When NbSiC₂ in P3m1 is calculated with DFT-PBE, the density of states N(E) averaged over approximately EF ± 0.4 eV is 0.366 states/eV per atom.
When Mn₂HfTa₃Sb₂ in Pm is calculated with DFT (r2SCAN), the density of states N(E) averaged over approximately EF ± 0.4 eV is 0.652 states/eV per atom, the spin polarization near the Fermi level is -1.27 % and the largest on-site spin moment is 3.002 Bohr magnetons.
We ran DFT-PBEsol on Au-site Ga (GaAu) in Au₂Ag in Immm (with 5.56% gallium) and found that its density of states N(E) averaged over approximately EF ± 0.4 eV is 0.297 states/eV per atom.
We ran SCAN on Sn substituting for Bi in CdGeBi2 in P-4m2 (6.25% Sn) and found that its density of states N(E) averaged over approximately EF ± 0.4 eV is 0.417 states/eV per atom.